Computed values

* pyrochlore La2Hf2O7: DFT-PBEsol volume 14 Å³ per atom
* yttrium silver antimonide YAgSb2 (space group #129): r2SCAN, harmonic lowest optical phonon at Γ (negative if imaginary) by r2SCAN 55 cm⁻¹, highest phonon at Γ without the LO shift by r2SCAN 156 cm⁻¹, lowest phonon among the waves that double the cell (negative if imaginary) by r2SCAN 30 cm⁻¹, most imaginary phonon (negative, or 0 if there is none) by r2SCAN 0 cm⁻¹, top of the phonon spectrum by r2SCAN 161 cm⁻¹, mean phonon frequency by r2SCAN 106 cm⁻¹
* GeSiTe3 (space group #162): rev-vdW-DF2 volume 29 Å³ per atom
* NaSrHfSbO6 (space group F-43m): DFT-r2SCAN formation energy -2.7 eV per atom
* defect chalcopyrite ZnGa2Te4 (space group I-4), temperature: 300: DFT-r2SCAN lattice thermal conductivity along c at 300 K by the Boltzmann equation in r2SCAN 6.22 W/(m K)
* L12 PtCu3: DFT-r2SCAN bulk modulus 190 GPa
* Na2GeO3 (space group #36): Boltzmann equation in r2SCAN share of the lattice thermal conductivity that is tunnelling between modes at 300 K by the Boltzmann equation in r2SCAN 7.77 %, ratio of the best direction's lattice thermal conductivity to the worst's at 300 K by the Boltzmann equation in r2SCAN 1.43, lattice thermal conductivity in its worst direction at 300 K by the Boltzmann equation in r2SCAN 4.31 W/(m K), mean width of the phonons, as a share of their frequency, at 300 K by the Boltzmann equation in r2SCAN 2.71 %, mean lattice thermal conductivity in r2SCAN at 300 K 5 W/(m K)
* GaGeO2 (space group #166): DFT-r2SCAN volume 12 Å³ per atom
* barium magnesium sulfide Ba2MgS3 (space group #62): Boltzmann equation in r2SCAN+rVV10 share of the lattice thermal conductivity that is tunnelling between modes at 300 K by the Boltzmann equation in r2SCAN 6.01 %, ratio of the best direction's lattice thermal conductivity to the worst's at 300 K by the Boltzmann equation in r2SCAN 1.85, lattice thermal conductivity in r2SCAN with dispersion forces at 300 K in the worst direction 1.77 W/(m K), mean width of the phonons, as a share of their frequency, at 300 K by the Boltzmann equation in r2SCAN 1.75 %, mean lattice thermal conductivity at 300 K by the Boltzmann equation in r2SCAN 2.42 W/(m K)
* LiCrP2O7(021) slab (space group #5): r2SCAN+U (remark: may be polar) surface energy 1.2 J/m²
* actinium arsenide AcAs (space group #225): Boltzmann equation in r2SCAN share of the lattice thermal conductivity that is tunnelling between modes at 300 K by the Boltzmann equation in r2SCAN 0.00 %, ratio of the best direction's lattice thermal conductivity to the worst's at 300 K by the Boltzmann equation in r2SCAN 1.00, lattice thermal conductivity in its worst direction at 300 K by the Boltzmann equation in r2SCAN 10.07 W/(m K), mean width of the phonons, as a share of their frequency, at 300 K by the Boltzmann equation in r2SCAN 0.80 %, mean lattice thermal conductivity in r2SCAN at 300 K 10.07 W/(m K)
* Sc2HfN3 (space group Immm): DFT-r2SCAN net magnetic moment 0.0 μB per atom